Computed values

When Fe3CoNi12 (P4/mmm) is calculated with TM, the average DOS within approximately ±0.4 eV of the Fermi level is 0.914 states/eV per atom, the spin polarisation near the Fermi level is -66.57 % and the maximum site-projected spin moment is 2.940 μ_B. When Ba2Ca2P2O (I4/mmm) is calculated with optB88-vdW, the ΔEf is -1.98 eV atom⁻¹. We ran PBEsol on Pb5SSe2Te2 (I4mm) and found that its ΔEf is -0.44 eV atom⁻¹. When the NbNi3 (0001) surface (P63/mmc) (8.5 Å slab) is calculated with LDA, the E_vac − EF is 5.10 eV.